## W bicrystal (bcc) with O interstitial at its asymmetric Σ27 (1 -4 1)/(-11 -4 5) boundary, 35.4°, MLIP stability rank 29/88 (rank 1 most stable), solute coverage 0.78 atoms/nm²
r²SCAN + Landauer transport results
remark: this method missed its lab check on pure metals' clean boundaries; the solute changed the boundary's structure
excess specific resistance relative to the clean boundary: 0.075 fΩ m²
specific resistance: 1.53 fΩ m²
⟨R⟩ for electrons impinging from the (1 -4 1) grain: 57.2 %
⟨R⟩ for electrons impinging from the (-11 -4 5) grain: 56.2 %
specific Landauer conductance (per unit area): 0.3710 ×10¹⁵ S/m²

## bcc Mo(211) surface with randomly deposited C at a coverage of 8.2 atoms/nm² after annealing, averaged over 2 independent structures, in-plane cell area 146 Å²
r²SCAN + Boltzmann transport results
remark: this method missed its lab check
non-specularity 1 − p of electron scattering (0 if specular): 0.761
Δρ·d per surface, thick-film limit, averaged over current directions: 8.73 μΩ cm nm
thickness-normalized surface resistivity contribution, Δρ·t per surface, thick film, [1-1-1] current direction: 7.60 μΩ cm nm
thickness-normalized surface resistivity contribution, Δρ·t per surface, thick film, [01-1] current direction: 9.85 μΩ cm nm

## a-InGaZnO4 (low density, 5.24 g/cc), O atom (neighbours Ga at 1.83 Å (which has 4 O), Ga at 1.86 Å (5 O), Zn at 1.95 Å (3 O)), pristine, quenched model 3, 1 eV broadening, energies calibrated against the measured ZnO peak
r²SCAN with a full core hole results
remark: such values missed their lab check; a learned potential made the glass
O K-edge absorption onset at a cross section of 0.25 Mb: 532.46 eV
center of mass of the O K-edge XAS spectrum between 528 and 548 eV: 538.89 eV
O K-edge NEXAFS peak energy (sole peak): 536.8 eV

## wurtzite AlN with 16.7% Dy on the cation sublattice, cell and ions relaxed to zero stress, single Al40Dy8N48 SQS cell
PBEsol results
ε_11^S (static, ⊥ c): 9.64
static dielectric constant parallel to c at constant strain, ε_∥^S: 11.93

## pseudomorphic Ni on Ag(110)
RPBE results
remark: the same calculation in r2SCAN+rVV10 missed its lab check on wetting; two layers have merged into one denser, buckled layer
incremental formation energy per atom of layer 2 vs. unstrained bulk metal: 0.58 eV
incremental formation energy per atom of layer 3 vs. unstrained bulk metal: -0.07 eV

## α-cristobalite SiO2(101) slab bearing 4.9 single silanols (≡Si-OH) per square nanometer of surface, band of the bend of OH bonded to Si (the lower in wavenumber of 2 such; one mode per cell) at the reacting site before the step O-Hf(C5H5)(NMe2)2* → O-HfH(C5H5)(NMe2)* + MeN=CH2 (earlier: HfCp(NMe2)3 binds at O-H and loses NMe2 as HNMe2), in-plane cell area of 1.6 nm²
r²SCAN+rVV10 results
remark: such values missed their lab check in r2SCAN+rVV10
harmonic normal-mode frequency: 1032 cm-1
ω_harm (D in place of H): 786 cm-1

## CH3NH adsorbate on the Al/Rh-terminated RhAl(110) facet
optB88-vdW//rev-vdW-DF2 results
remark: the same calculation in rev-vdW-DF2 missed its lab check
formation energy E_f with respect to gaseous CH4, NH3 and H2: 0.34 eV

## c-BAs, Fe substituting for B (Fe_B), charge 0, 1 unpaired e⁻, defect conc. 1E20/cm³, temp. 300 K, BTE-RTA
r²SCAN + T-matrix and Boltzmann transport results
remark: this method missed its lab check; leaves out scattering by the defect's spin or reorientation; rough, as its spin state depends on the k-points
ν at 50% cumulative κ_L: 5.4 THz
phonon mean free path ℓ at which the normalised accumulated κ is 50%: 71 nm

## the gas-phase dissociation WH6 → WH5 + H
PBE0-D3(BJ)//ωB97X-D3(BJ) results
remark: not checked against measurements
BDE at 0 K: 2.67 eV

## isolated system of one neutral lutetium atom and one neutral platinum atom, energies in the center-of-mass system, collision at zero impact parameter, lowest state found
scalar-relativistic r²SCAN results
remark: not checked against measurements
classical turning point at 300 eV: 0.983 Å
classical turning point at 1000 eV: 0.760 Å
classical turning point at 3000 eV: 0.579 Å

## Al(CH3)3I* → Al(CH3)2I* + CH3* on Al-terminated θ-CuAl2(001)
RPBE//rev-vdW-DF2 results
forward barrier E_a,fwd, referenced to the adsorbed reactant: 0.39 eV

## GaN [#186], Al_Ga at a c-type screw threading dislocation, b = [0001], line direction [0001], lowest-energy core found, one defect every 10.4 Å along the line
HSE06 on r²SCAN geometries results
remark: the same calculation in r2SCAN missed its lab check in Si
binding energy to the dislocation in charge state 0 (positive = attractive): 0.09 eV